DFT results

compound	symmetry	system	functional	remark	result
HfTaSe$_{3}$Te	Pm, No. 6	Se-site S (site 4 of 6), sublattice concentration 1/12	rev-vdW-DF2	doubtful: it includes the strain energy of another functional's geometry	substitution energy E$_{sub}$ -0.62 eV
Cr2AsSb	Pmn21	(100) surface, 7.3 Å film	DFT (LDA)	-	magnetization M 1.42 μB/atom